Calculated properties

vdW-DF2 run on BaO (No. 186), keeping the PbO lattice finished: lowest optical phonon at the zone centre (negative if imaginary) = 21.18 cm⁻¹
MACE-MPA-0 (machine-learned potential) run on ordered Al0.5In0.5P0.25As0.25Sb0.5 (No. 8), -0.5% strain applied along the [100] axis finished: lowest optical phonon at the zone centre (negative if imaginary) = 41.65 cm⁻¹
PBEsol run on AlLuLa2O6 (No. 14) finished: lowest optical phonon at the zone centre (negative if imaginary) = 84.82 cm⁻¹, mean electronic relative permittivity = 4.803, long-wavelength refractive index (mean over directions) = 2.192
PET-OMat-S (machine-learned potential) run on ZnNiPtHf (No. 216), (111) plane strained biaxially by +2% finished: lowest optical phonon at the zone centre (negative if imaginary) = 79.49 cm⁻¹
MACE-MPA-0 (machine-learned potential) run on GaTi2C (No. 160) finished: lowest optical phonon at the zone centre (negative if imaginary) = 108.5 cm⁻¹
r2SCAN run on hexagonal diamond Si (No. 194), (10-10) plane strained biaxially by +3% finished: lowest optical phonon at the zone centre (negative if imaginary) = 119.0 cm⁻¹, mean lattice thermal conductivity at 300 K = 109.5 W/(m K), lattice thermal conductivity across the c axis at 300 K = 114.2 W/(m K), lattice thermal conductivity along the c axis at 300 K = 100.1 W/(m K), mean lattice thermal conductivity at 300 K with a single isotope of each element = 117.9 W/(m K); vs measured: unstrained Si (diamond, Fd-3m): thermal conductivity 1.5 W/(cm K), thermal conductivity 156 W/(m K) (293 K)
r2SCAN run on HfSi2GeO8 (No. 71) finished: lowest optical phonon at the zone centre (negative if imaginary) = 51.74 cm⁻¹, mean lattice thermal conductivity at 300 K = 8.974 W/(m K), mean lattice thermal conductivity at 300 K with a single isotope of each element = 9.058 W/(m K)
PET-OMAD-S (machine-learned potential) run on D0a Cu3Ti, -2% strain applied along the [010] axis finished: lowest optical phonon at the zone centre (negative if imaginary) = 110.3 cm⁻¹
r2SCAN+rVV10 run on ordered MoS1.25Se0.75 (No. 6) finished: lowest optical phonon at the zone centre (negative if imaginary) = 27.19 cm⁻¹
r2SCAN run on AlAgTe2O8 (No. 12) finished: lowest optical phonon at the zone centre (negative if imaginary) = 58.45 cm⁻¹
PBEsol run on Ti2InGa (P4/mmm) finished: lowest optical phonon at the zone centre (negative if imaginary) = 105.1 cm⁻¹
PBEsol run on ZrInTe (No. 129) finished: lowest optical phonon at the zone centre (negative if imaginary) = 46.42 cm⁻¹
r2SCAN run on BiLiF6 (No. 149) finished: lowest optical phonon at the zone centre (negative if imaginary) = 116.5 cm⁻¹
r2SCAN run on InCuZnMgS4 (No. 82) finished: lowest optical phonon at the zone centre (negative if imaginary) = 84.98 cm⁻¹, mean electronic relative permittivity = 5.954, long-wavelength refractive index (mean over directions) = 2.440
PBEsol run on W2GaC (P63/mmc), at 4.5 GPa finished: lowest optical phonon at the zone centre (negative if imaginary) = 61.97 cm⁻¹
r2SCAN run on ordered HgSe0.75Te0.25 (No. 8) finished: lowest optical phonon at the zone centre (negative if imaginary) = 13.47 cm⁻¹